Calculated properties

cubic Y<sub>2</sub>O<sub>3</sub> (Ia-3), Zr dopant on an Y site complexed with the O self-interstitial, charge 0, spin 1/2, on the Y site with 6 O at a mean 2.28 Å, about C1 symmetry, nucleus: O with 4 Y at 2.23 to 2.32 Å, 2.82 Å from the atom with the most spin by PBEsol on HSE06 geometries (remark: this charge is never the stable one) -> isotropic hyperfine parameter a for ¹⁷O -4.24 MHz, electron–nuclear dipolar coupling constant T for ¹⁷O (A∥ = A<sub>iso</sub> + 2T) -6.44 MHz, C<sub>Q</sub>(¹⁷O) -0.69 MHz, atomic spin population (Voronoi partitioning) 0.040 electrons
alpha-quartz SiO<sub>2</sub> (P3<sub>2</sub>21), C dopant on a Si site complexed with a Zr dopant on a Si site, charge +1, spin 1/2, about C1 symmetry, nucleus: O with 1 Si at 1.68 Å, with the most spin by PBEsol on HSE06 geometries -> isotropic hyperfine parameter a for ¹⁷O -23.6 MHz, electron–nuclear dipolar coupling constant T for ¹⁷O (A∥ = A<sub>iso</sub> + 2T) -114 MHz, C<sub>Q</sub>(¹⁷O) -12.8 MHz, atomic spin population (Voronoi partitioning) 0.784 electrons
m-HfO<sub>2</sub>, Ba dopant on a Hf site complexed with a Li interstitial defect, charge 0, spin 1/2, about C1 symmetry, nucleus: O with 1 Li at 1.96 Å, 2 Hf at 2.00 to 2.09 Å, 1 O at 2.06 Å and 1 Ba at 2.51 Å, 2.06 Å from the atom with the most spin by HSE06 hybrid DFT (remark: this charge is never the stable one) -> isotropic hyperfine parameter a for ¹⁷O -69.7 MHz, electron–nuclear dipolar coupling constant T for ¹⁷O (A∥ = A<sub>iso</sub> + 2T) -61.1 MHz, C<sub>Q</sub>(¹⁷O) -4.78 MHz, quadrupolar asymmetry parameter η<sub>Q</sub> 0.35, atomic spin population (Voronoi partitioning) 0.358 electrons, integrated s spin density inside the atomic PAW sphere 0.011 electrons
HfSiO4 (I41/amd), Si on Hf's site next to a vacancy of O, charge -1, spin 1/2, about C1 symmetry, nucleus: O with 1 Si at 1.60 Å and 1 Hf at 2.06 Å, 2.42 Å from the atom with the most spin by DD-PBE0 on HSE06 geometries -> isotropic hyperfine parameter a for ¹⁷O -31.6 MHz, electron–nuclear dipolar coupling constant T for ¹⁷O (A∥ = A<sub>iso</sub> + 2T) -4.97 MHz, C<sub>Q</sub>(¹⁷O) -3.35 MHz, atomic spin population (Voronoi partitioning) 0.039 electrons
zircon (ZrSiO<sub>4</sub>), H interstitial defect complexed with a H interstitial defect, charge -1, spin 1/2, about C1 symmetry, nucleus: O with 1 Si at 1.61 Å and 2 Zr at 2.18 to 2.19 Å, 2.19 Å from the atom with the most spin by PBEsol on HSE06 geometries (remark: this charge is never the stable one) -> isotropic hyperfine parameter a for ¹⁷O 4.27 MHz, electron–nuclear dipolar coupling constant T for ¹⁷O (A∥ = A<sub>iso</sub> + 2T) -0.88 MHz, C<sub>Q</sub>(¹⁷O) -2.53 MHz, atomic spin population (Voronoi partitioning) 0.021 electrons
theta-Al<sub>2</sub>O<sub>3</sub>, Mg dopant on an Al site complexed with a N dopant on an O site, charge +1, spin 1/2, on the O site with 3 Al at a mean 1.83 Å and the Al site with 6 O at a mean 1.93 Å, about C1 symmetry, nucleus: O with 1 N at 1.38 Å and 2 Al at 1.86 to 2.23 Å, 1.38 Å from the atom with the most spin by HSE06 hybrid DFT -> isotropic hyperfine parameter a for ¹⁷O -22.8 MHz, electron–nuclear dipolar coupling constant T for ¹⁷O (A∥ = A<sub>iso</sub> + 2T) -36.0 MHz, C<sub>Q</sub>(¹⁷O) -11.8 MHz, quadrupolar asymmetry parameter η<sub>Q</sub> 0.18, atomic spin population (Voronoi partitioning) 0.192 electrons, integrated s spin density inside the atomic PAW sphere 0.004 electrons
monoclinic ZrO<sub>2</sub>, La dopant on a Zr site complexed with an Y dopant on a Zr site, charge -1, spin 1/2, about C1 symmetry, nucleus: O with 3 Zr at 2.14 to 2.25 Å and 1 La at 2.42 Å, 4.44 Å from the atom with the most spin by r²SCAN on HSE06 geometries (remark: this charge is never the stable one; in a test radical the isotropic part was over 25% off the all-electron value) -> isotropic hyperfine parameter a for ¹⁷O -4.29 MHz, electron–nuclear dipolar coupling constant T for ¹⁷O (A∥ = A<sub>iso</sub> + 2T) -3.04 MHz
alpha-quartz GeO2 (P3121), N on O's site next to interstitial H, charge +1, spin 1/2, about C1 symmetry, nucleus: O with 2 Ge at 1.74 to 1.75 Å, 3.16 Å from the atom with the most spin by HSE06 hybrid DFT -> isotropic hyperfine parameter a for ¹⁷O -1.44 MHz, electron–nuclear dipolar coupling constant T for ¹⁷O (A∥ = A<sub>iso</sub> + 2T) -2.35 MHz, C<sub>Q</sub>(¹⁷O) -7.33 MHz, quadrupolar asymmetry parameter η<sub>Q</sub> 0.45, atomic spin population (Voronoi partitioning) 0.012 electrons, p-orbital spin population in the atom's PAW sphere 0.010 electrons